Simulation summary

Task: estimate the r2SCAN result for ordered MgSe0.75Te0.25 (space group P3m1, No. 156).
Answer: directional harmonic mean hole mass ⟨1/m_h*⟩⁻¹ 0.543 m_0

Task: estimate the r2SCAN result for SrIrCd4 (space group Pmma, No. 51).
Answer: density of states N(E) averaged over approximately E_F ± 0.4 eV 0.410 states/eV per atom

Task: estimate the PBE result for PbSi3C2Ge2 (space group P3m1, No. 156) (remark: doubtful: it includes the strain energy of another functional's geometry).
Answer: formation energy per atom 0.25 eV atom⁻¹

Q: What does PBE give for BAl3N4 (space group Pmm2, No. 25)?
A: The calculated lowest direct band-gap energy E_dir is 2.885 eV.

Task: estimate the PBE+U result for Ag8Cu3Co2O10 (space group Cm).
Answer: cell parameter a 7.642 Å, b-axis length 14.06 Å, length of lattice vector c 6.564 Å and angle β between the conventional lattice vectors a and c 105.6 °

Q: What does r2SCAN give for Sr2AlTaO6 (space group P4/mmm, No. 123) (at 4 GPa)?
A: The atomic volume is 11.8 Å^3/atom.

Q: What does PBEsol give for Ta2Si (space group I4/mcm, No. 140) (-1.5% biaxial strain in the (100) plane)?
A: The atomic volume is 15.6 Å^3/atom.

Q: What does r2SCAN give for SbVSe4 (space group P-6m2, No. 187)?
A: The density of states N(E) averaged over approximately E_F ± 0.2 eV is 0.321 states/eV per atom, the spin polarization near the Fermi level is 23.69 % and the largest local spin magnetic moment μ_spin is 1.237 μ_B.